First-principles data

Compound; Symmetry; System; Theory; Remark; Result; measured
Si29C3; I-43m, #217; non-spin-polarized; B3LYP; -; cell volume per atom 18.4 A^3/atom; -
CoCu; P3m1, #156; -; r²SCAN; the magnetic order is undecided; magnetic moment 0.91 μB per atom; -
PdCu2Se(001) slab; Cmcm, #63; -; RPBE; perhaps lowered by a distortion; surface energy σ 0.19 J m-2; -
lanthanum hafnium oxide; P21/c, #14; -; HSE06; -; calculated VBM–CBM gap 5.30 eV; La2Hf2O7 (amorphous): optical gap 5.43 eV (film, indirect, annealed at 850 C, transmittance Tauc plot)
Cs2HfSe3(110) slab; Cmcm, #63; -; r2SCAN+rVV10; -; surface energy σ 0.33 J m-2; -
C40 NbSi2; P6422; (0001) surface; r²SCAN; -; surface energy σ 2.39 J m-2; -
HgCdTe2; P-4m2, #115; -; PBEsol; -; magnetic moment 0.00 μB per atom; -
cadmium germanium nitride; Pna21, #33; -; HSE06; -; "calculated smallest direct gap 2.24 eV; calculated band gap including spin-orbit coupling 2.24 eV"; -
BaAlBO4; Cm, #8; -; r²SCAN; -; ε_∞ (r2SCAN) 2.85; -
La12Y11InO24(O2)12; Cm; -; HSE06; -; calculated VBM–CBM gap 5.02 eV; -
BaSiSe3; C2/m; -; r2SCAN+rVV10; -; "Wulff shape elongation 1.06; flatness of the minimum-surface-energy crystal shape 1.606; largest {hkl} Wulff area fraction 31 %; weighted surface energy γ̄ (Wulff shape) 0.35 J m-2; ΔE_f (5 nm particle) -1.246 eV per atom; Wulff shape sphericity Ψ 0.88"; -
Ga3AlO6; R-3, #148; -; r²SCAN; -; "ρ 5.90 g/cm³; decomposition energy (negative if stable) 21 meV per atom; atomisation energy per atom 5.29 eV per atom"; -